Computed values

According to transition-state theory on r2SCAN on r2SCAN+rVV10 geometries, one H2O molecule in amorphous hydrogenated silicon with 10 at.% hydrogen content (simulated as H12Si108) (remark: not checked against measurements; a learned potential made the glass; for the intact gas, which may also react with the glass; uncertain by an order of magnitude or more; a real film may be far more permeable; in some cells the gas is partly an ion, which semilocal DFT favours, or a lower path may be missing, or what the saddle joins is unconfirmed, or one of the path's saddles is unconfirmed, so the barrier may be too low) has a log10 of the permeability in mol/(m s Pa) (dilute gas, 200 °C, median over 5 cells) of -45.9 and a log10 of the permeability in mol/(m s Pa) (dilute gas, 400 °C, median over 5 cells) of -36.9.